Calculated properties

In1 Ir4 Ti3 (P4/mmm), Cd_In center, substitution level 1/4 by PET-OMat-S (machine-learned potential) => substitution energy E_sub 0.40 eV
Nb1 Pd1 Zn2, (110) slab, roughly 8 angstroms thick, using the ordered phase's crystallographic axes by r²SCAN => work function Φ 4.40 eV
O1 Pb1 (P2_12_12_1), (100) surface, 7.9 Å slab by GGA-PBEsol => ionization energy 4.28 eV
Ca3 In3 Pd1 Sn2 (P-62m), (10-10) surface, 6.5 Å slab by HSE => work function Φ 3.77 eV
In1 Sb1 (P3m1), S_Sb center, substitution level 1/18 by DFT-LDA (remark: doubtful: it includes the strain energy of another functional's geometry) => substitution energy E_sub -0.44 eV
Bi2Ge2O7 (C2/m) by SevenNet-l3i5 (machine-learned potential) => cell volume per atom 15.5 A^3/atom
HfMoSb4 (Cm), neutral Sb interstitial, 48-atom cell, from the pure elements by r²SCAN => defect formation energy 4.14 eV
ordered AgAlSe1.5Te0.5 (C2), Sb_Te center, substitution level 1/4 by r²SCAN => total spin moment ms of the cell 0.999 μ_B, max. atomic spin moment ms 0.247 μ_B